DFT results

A surface Si atom (bonded to 3 Si, and to F of the adsorbate; 1.3 Å below the adsorbate-free surface's top heavy atom) beside reacted ClF3 (split into Cl (on Si) and 3 × F (on Si)) on Si(100)-(2×1), with one H on each dimer atom (coverage 0.85 per nm²) was studied in PBEsol ΔSCF on r2SCAN+rVV10 geometries (remark: other products may be lower), where its core-level Si 2p3/2 binding energy (from the vacuum level of the adsorbate-free surface, calibrated to one measured line) equals 105.00 eV and its core-level Si 2p3/2 binding-energy shift (relative to the substrate's own line) equals 1.00 eV. Within PBEsol ΔSCF on r2SCAN+rVV10 geometries, a surface Si atom (bonded to O and 2 C, and to O of the adsorbate; 1.5 Å below the adsorbate-free surface's top heavy atom) beside reacted atomic O (turned into CH3O (with CH3 from the slab, on Si)) on (101) face of alpha-cristobalite SiO$_2$ with 2.4 O-bound trimethylsilyl groups and 2.4 OH groups per square nanometre (areal coverage of 0.61 per square nanometer) (remark: its lab check passed, but had no case like this; one of several forms of this termination; other products may be lower) is found to have a core-level Si 2p3/2 binding energy (from the vacuum level of the adsorbate-free surface, calibrated to one measured line) of 106.53 eV and a core-level Si 2p3/2 binding-energy shift (relative to the substrate's own line) of -1.05 eV.